## InGa6AlN8 (space group F-43m, no. 216), neutral In self-interstitial, 32-atom cell
HSE06 results
computed widest gap near the Fermi level: 1.563 eV
computed gap between filled and empty levels: 0.000 eV

## Cs2Rb2OBr2 (space group I4/mmm), S substituting for O, 1 in 5
r2SCAN+D3(BJ) results
computed widest gap near the Fermi level: 1.326 eV
computed gap between filled and empty levels: 1.326 eV